Simulation summary

GeSi7Sn6 (Imm2) was studied in DFT-HSE06, where its calculated minimum direct band gap equals 0.372 eV.